Computed values

ωB97X-D3(BJ) run on transition state of the gas-phase ligand exchange Mo(CH2CHCH2)Cp(CO)2 + GeH4 → MoHCp(CO)2 + GeH3CH2CHCH2, 2-step reaction in the singlet state, step 1 finished: r(Ge–C) for the bond made in the reaction = 3.82 Å, Mayer bond order (MBO) of the Ge–C bond created during the reaction = 0.00
ωB97X-D3(BJ) run on the transition state of the gas-phase ligand exchange Pt(CH3)2(cod) + GeH4 → PtH(CH3)(cod) + GeH3CH3, singlet path, step 2 of 2; cod: 1,5-cyclooctadiene finished: r(Ge–C) for the bond made in the reaction = 2.20 Å, Mayer bond order (MBO) of the Ge–C bond created during the reaction = 0.68